Computed values

According to r²SCAN, KTaWSi4N8 in Pmm2 has a volume of 11.8 Å³ per atom.